transition-state theory on HSE06-D3(BJ)//r2SCAN+rVV10 with a CCSD(T) cluster correction run on a-SiO2 with 4.1 Si-CH3 groups/nm², etch step (*O)2Si(CH3)2 + HF(g) → (*O)SiF(CH3)2 + *OH (HF breaking the Si-O back bond), at the Si atom initially bonded to two O (1.64, 1.65 Å) and two C (1.84, 1.85 Å), 1.65 Å bond cleaved, 1.45 nm² surface cell (remark: r2SCAN+rVV10 missed its lab check on barriers; may include the release of crowding strain; one patch of a glass that a learned potential made; one site of one small amorphous model) finished: log10 of the elementary-step rate per free surface site in s⁻¹ from the gas at p = 1 Torr and T = 25 °C = -17.0, log10 of the elementary-step rate per free surface site in s⁻¹ from the gas at p = 1 Torr and T = 250 °C = -8.6, log10 of the elementary-step rate per free surface site in s⁻¹ from the gas at p = 1 Torr and T = 600 °C = -4.1, log10 of the rate constant in s⁻¹ for reaction from the adsorbed state at 25 °C = -13.2, log10 of the rate constant in s⁻¹ for reaction from the adsorbed state at 250 °C = -2.6, log10 of the rate constant in s⁻¹ for reaction from the adsorbed state at 600 °C = 3.0
HSE run on V_O defect in the interface region of a-HfO2 on a-InGaZnO4, 6.7 Å into the amorphous InGaZnO4 from interface 2, total charge 0, reaction: the O vacancy + H2 → 2 H on its cations (remark: one path at one site in one model; may include a change elsewhere in the stack; the reactants have a lower arrangement; not checked against measurements) finished: energy of the initial state with respect to the neutral site plus free H2 = 0.79 eV
rev-vdW-DF2 run on N2 adsorbed on Mo(110) precovered with 12.5 NH per nm², 1.12 nm² cell finished: sum of net atomic Bader charges over the adsorbate = -0.41 e, change in surface work function after adsorption = 0.30 eV, highest harmonic wavenumber of the adsorbate = 2028 cm⁻¹
r2SCAN with semicore states run on low-density amorphous InGaZnO4 (5.53 g/cm³), In atom (bonded to 4 O at 2.03 to 2.10 Å), defect-free, melt-quenched sample 6 (remark: such values missed their lab check, which had only other elements; a learned potential made the glass; the sign means little, as η is near 1) finished: nuclear quadrupole interaction constant C_Q(¹¹⁵In) = -136 MHz
rev-vdW-DF2 run on ε-TiH2 [I4/mmm, #139] (remark: not checked against measurements) finished: ΔfG at T = 200 °C, harmonic, referenced to Ti(s) + H2(g) at p(H2) = 1 bar = -0.264 eV/atom, ΔfG at T = 300 °C, harmonic, referenced to Ti(s) + H2(g) at p(H2) = 1 bar = -0.214 eV/atom, ΔfG at T = 400 °C, harmonic, referenced to Ti(s) + H2(g) at p(H2) = 1 bar = -0.164 eV/atom
ωB97M-V/SMD//B3LYP-D4 run on the aqueous oxidation of the Si-Ge bond of SiH2(OH)-Ge(GeH3)3 (a cluster model of SiGe) by peracetic acid, 3 further explicit waters, etchant at 1 mol/L, multistep oxidation (remark: this method missed its lab check; ωB97M-V's barriers for Ge and SiGe are far above those from measured etch rates) finished: activation free energy at 25 °C (largest rise from the reactants or any earlier minimum) = 73.6 kJ/mol, log10(k_Eyring/s⁻¹) per bond at 25 °C with 1 mol/L etchant = -0.1, per-bond log_10(k_TST/L mol⁻¹ s⁻¹) at 25 °C in the dilute limit = -0.1
ωB97M-V//ωB97X-D3(BJ) run on gaseous ZnCl(OAc), name: (acetato)chlorozinc (remark: not checked against measurements) finished: vertical ionization potential = 10.99 eV, adiabatic ionization energy (rearranged cation) = 10.29 eV, EA_ad = 0.81 eV, anion VDE = 2.11 eV
HSE06-D3//r2SCAN+rVV10 run on 3-hexyne adsorbed on Si(100)-(2×1), with one OH and one H on each dimer, and every OH on the same side of the row, molecularly adsorbed at 0.85 per nm² (remark: not checked against measurements; at best metastable, as a reacted form is lower in r2SCAN+rVV10) finished: adsorption energy (negative if bound) = -0.67 eV
r2SCAN+rVV10 run on m-HfO2 (-111) slab in vacuum (P21/c, 10 cation layers), zero adsorbate coverage (remark: not checked against measurements) finished: ECoN in cation layer 1 from the surface (mean of both sides) = 5.8, ECoN in cation layer 2 from the surface (mean of both sides) = 6.8, ECoN in cation layer 3 from the surface (mean of both sides) = 6.8, ECoN in cation layer 4 from the surface (mean of both sides) = 6.8, ECoN in cation layer 5 from the surface (mean of both sides) = 6.8
GGA-PBEsol run on LiAg2Ge [Fm-3m, #225] (remark: not checked against measurements) finished: electron-phonon coupling constant λ = 0.440, transport lambda from the Eliashberg transport spectral function, 2∫α²_trF(ω)/ω dω = 0.439, Allen-Dynes logarithmic average phonon frequency = 9.10 meV
LAK on r2SCAN geometries run on amorphous In-Ga-Zn-O (In:Ga:Zn = 5:1:6), O atom (bonded to 3 In and 1 Zn; 3.94 Å from the defect) at an O vacancy (charge +2; the missing O was bonded to 4 In; nearest metals In at 1.8 Å, In at 2.2 Å, In at 2.2 Å, In at 2.8 Å and In at 3.6 Å) (remark: such values missed their lab check; a learned potential made the glass; includes a lasting rearrangement of the glass; the sign means little, as η is near 1) finished: ¹⁷O QCC (C_Q) = -0.92 MHz
ωB97M-V/SMD//B3LYP-D4 with 12 explicit outer waters run on [Fe(H3SiO4)(H2O)5]²⁺(aq), octahedral, sextet, ligand bound by 1 O, protonated at O ×3; ligand, in any protonation state: silicate finished: total IAO charge of the explicit outer hydration shell = 0.79 e
transition-state theory with Eckart tunneling on PW6B95-D3(BJ)//ωB97X-D3(BJ) run on gas-phase oxidative addition WCp2 + SiH4 → WH(SiH3)Cp2 (remark: the same calculation in ωB97M-V missed its lab check on rates; spin-contaminated; needs a change of spin, so may be far slower; may be far slower at low pressure; strong spin-orbit coupling is left out) finished: log10 k (k in cm³ molecule⁻¹ s⁻¹, 100 °C, singlet path, high-pressure limit) = -16.3, log10 k (k in cm³ molecule⁻¹ s⁻¹, 200 °C, singlet path, high-pressure limit) = -15.6, log10 k (k in cm³ molecule⁻¹ s⁻¹, 300 °C, singlet path, high-pressure limit) = -15.1, log10 k (k in cm³ molecule⁻¹ s⁻¹, 400 °C, singlet path, high-pressure limit) = -14.8
r²SCAN run on monoclinic (P21/c) HfO2 with Si on 3.12% of the cation sites and uncompensated vacancies on 1.56% of the O sites, stress-free, one quasi-random Hf31SiO63 cell (remark: not checked against measurements) finished: energy referenced to the polar Pca21 structure = -58.5 meV per formula unit
GGA-PBEsol run on ZrSi [Cmcm, #63], off-center N on Si's site (remark: not checked against measurements) finished: formation energy above that of the most favorable N site, at the Zr-rich extreme where the formation energy of a native defect falls to zero = 0.00 eV, formation energy above that of the most favorable N site, at the Si-rich extreme where the formation energy of a native defect falls to zero = 1.64 eV, formation energy relative to the most stable N site, at the midpoint of the chemical potential range = 0.00 eV
r2SCAN+rVV10 run on hydroxylated (111) facet of bixbyite-structured In2O3 with 3.4 bridged OH groups/nm², band of the rock of CH3 bonded to Si (mixed with the antisymmetric Si-C stretch of CH3 bonded to Si; the 3rd highest in wavenumber of 3 such; 3 modes per cell) at the reacting site after the step O-H* + SiMe3(NMe2) → O-SiMe3* + HNMe2, A_cell = 1.8 nm² (remark: noisy force constants; the product may have lower forms) finished: relative contribution of the named vibration to the band = 66 %
HSE06 on r2SCAN geometries run on amorphous In-Ga-Zn-O (In:Ga:Zn = 2:1:2), H atom (of a hydroxyl; nearest O at 0.976 and 2.31 Å; its O has Zn at 2.03 Å (which has 5 O), Zn at 2.10 Å (4 O), In at 2.23 Å (5 O)) at interstitial H (charge +1; as a hydroxyl; nearest metals Zn at 2.5 Å, Zn at 2.6 Å, In at 2.8 Å, Zn at 2.9 Å and Zn at 3.0 Å) (remark: such values missed their lab check, which had only other elements; a learned potential made the glass) finished: ²H quadrupole coupling constant C_Q = 0.271 MHz, quadrupolar asymmetry parameter ηQ = 0.02
PBEsol + harmonic transition-state theory on rescaled RPBE geometries and vibrations run on Co [P63/mmc, #194], O_{i} diffusion, ferromagnetic, in the slowest direction, nearly isotropic (remark: the same calculation in RPBE missed its lab check on diffusivities) finished: log10 of the diffusion coefficient in m²/s at 100 °C = -20.1, log10 of the diffusion coefficient in m²/s at 400 °C = -14.0, log10 of the diffusion coefficient in m²/s at 800 °C = -11.3, apparent activation energy of the diffusion coefficient at 400 °C = 1.00 eV, log₁₀[D₀/(m² s⁻¹)] at 400 °C = -6.5
LDA on r2SCAN+rVV10 geometries run on substrate-free ZrO2 film 6 cation layers thick, cut parallel to the (100) plane of the antipolar Pbca crystal, top and bottom surfaces each with 1 HCl added per 27 Å², Miller indices of the 10.1 × 5.3 × 5.1 Å cell (remark: not checked against measurements; sensitive to the arrangement of H) finished: magnitude of the vacuum potential step across the slab = 0.00 eV
DD-r2SCAN run on 4H-SiC, S_{Si} center, most stable configuration of each charge state (remark: not checked against measurements) finished: minimum principal component of the elastic dipole tensor for q = 0 (positive = expansive) = -2.2 eV, median of the three elastic dipole tensor eigenvalues for the defect with charge 0 (positive when the crystal tends to expand) = 1.3 eV, elastic dipole tensor, max. principal value (q = 0, > 0 for expansion) = 18.0 eV
r2SCAN ΔSCF run on amorphous In-Ga-Zn-O (In:Ga:Zn = 1:1:2), O atom (neighbours Ga at 1.82 Å (which has 4 O), Ga at 1.86 Å (4 O), Ga at 2.26 Å (6 O); 3.68 Å from the defect) at an O vacancy holding one H (charge +1; as H on metal; the missing O was bonded to 1 In and 2 Zn; nearest metals Zn at 1.8 Å, In at 2.0 Å, Zn at 2.8 Å, Zn at 2.9 Å and Zn at 3.0 Å) (remark: not checked against measurements; a learned potential made the glass; without the cell's charged background, about 0.2 eV higher per unit of positive charge) finished: O 1s core-level shift (CLS) from the mean O binding energy in the pristine film = 0.24 eV
r²SCAN run on amorphous In-Ga-Zn-O (In:Ga:Zn = 1:1:4), O atom (bonded to 3 In and 1 Zn; 3.44 Å from the defect) at interstitial H (charge -1; as a hydroxyl; nearest metals In at 2.4 Å, Zn at 2.5 Å, In at 2.6 Å, Zn at 2.6 Å and Ga at 3.5 Å) (remark: not checked against measurements; a learned potential made the glass; it may ionize in a larger cell; metals trap two of the electrons, and in HSE06 such forms are almost never as stable as charge +1; without the cell's charged background, about 0.2 eV higher per unit of positive charge; with the core hole its sign may differ) finished: ΔEB(O 1s, initial state) with respect to the pristine-film O average = -0.35 eV, O 1s BE shift (initial state only, same atom, defective minus pristine) = -0.07 eV
HSE run on Pd5ZnP [P4/mmm, #123], at the r2SCAN equilibrium geometry finished: product of bulk resistivity and electron mean free path for current along a, with constant mean free path = 17.9 ×10⁻¹⁶ Ω m², resistivity–mean free path product for transport along c, constant-λ approximation = 13.0 ×10⁻¹⁶ Ω m², ρ0λ from the directionally averaged conductivity in the constant-mean-free-path approximation = 15.9 ×10⁻¹⁶ Ω m²
rev-vdW-DF2//r2SCAN+rVV10 run on AlCl3 adsorbed on GaN(0001), with H on three in four of the top Ga atoms, coverage 0.95 per nm², intact (remark: not checked against measurements; partly dissociated, with a bond stretched by over 18%; the slab has an unscreened polarization field; a bond of the surface opens) finished: adsorption energy referenced to half a gas-phase Al2Cl6 molecule = -1.37 eV
rev-vdW-DF2 run on BH2 on acac-precovered Ru(0001) (2.5 acac/nm²), 1.59 nm² cell, acac: acetylacetonate finished: sum of net atomic Bader charges over the adsorbate = -0.17 e, change in surface work function after adsorption = 0.03 eV, highest harmonic wavenumber of the adsorbate = 2487 cm⁻¹
ωB97X-D3(BJ) run on gaseous Rh(SiH2Cl)CpCl(CO) finished: total dipole moment = 4.96 D
r2SCAN ΔSCF on r2SCAN+rVV10 geometries run on bare, unpassivated amorphous Al2O3, surface Al atom (bonded to 3 O, and to O of the adsorbate; 0.6 Å below the adsorbate-free surface's top heavy atom) beside reacted H2O (split into OH (on Al) and H (on O)), adsorption density 0.90 nm⁻² (remark: one small patch, and a learned potential made the glass; other products may be lower) finished: aluminum 2p3/2 core-electron binding energy shift (ΔCEBE) from the same level in the substrate = 0.16 eV, initial-state component of the Al 2p3/2 binding energy shift with respect to the substrate line = -0.27 eV, final-state term of ΔEB(Al 2p3/2) relative to the substrate peak = 0.43 eV
binary-encounter-Bethe (BEB) theory on Hartree-Fock orbitals with an ωB97M-V threshold run on gaseous SiBr2I, name: dibromoiodosilyl radical (remark: not checked against measurements) finished: total cross section for ionization by electron impact at 70 eV = 15.5 Å², total cross section for ionization by electron impact at 100 eV = 14.4 Å², total cross section for ionization by electron impact at 200 eV = 10.6 Å², total cross section for ionization by electron impact at 500 eV = 5.83 Å², total cross section for ionization by electron impact at 1000 eV = 3.44 Å²
r²SCAN run on amorphous In-Ga-Zn-O (In:Ga:Zn = 2:1:1), Ga atom (bonded to 5 O; 3.81 Å from the defect) at an O vacancy holding one H (charge -1; as H on metal; the missing O was bonded to 1 In, 1 Ga and 1 Zn; nearest metals In at 2.2 Å, In at 2.6 Å, Ga at 3.3 Å, Zn at 3.6 Å and Ga at 3.8 Å) (remark: not checked against measurements; a learned potential made the glass; it may ionize in a larger cell; metals trap two of the electrons, and in HSE06 such forms are almost never as stable as charge +1; includes a lasting rearrangement of the glass; without the cell's charged background, about 0.2 eV higher per unit of positive charge; with the core hole its sign may differ) finished: ΔEB(Ga 1s, initial state) with respect to the pristine-film Ga average = -0.18 eV, Ga 1s BE shift (initial state only, same atom, defective minus pristine) = -0.01 eV
ωB97X-D3(BJ) run on gaseous AsFBr2, name: dibromofluoroarsine finished: ZPE correction = 0.114 eV
r²SCAN run on TaSi2 [P6222, #180], Mn diffusing by the vacancy mechanism, replacing tantalum, with a tantalum-site vacancy as its partner (remark: not checked against measurements; an upper bound; a lower path may be missing; activation energies built on it missed their lab check) finished: Em along [001] = 5.74 eV, upper bound on the migration barrier for three-dimensional diffusion = 5.85 eV, energy of the highest solute–vacancy exchange transition state above the lowest-energy solute–vacancy pair = 2.72 eV
r2SCAN-D4//PBE0-D3(BJ) run on gas-phase reaction AsH2(tBu) → As(tBu) + H2 (remark: not checked against measurements) finished: enthalpy change of the reaction at 298 K = 161.0 kJ/mol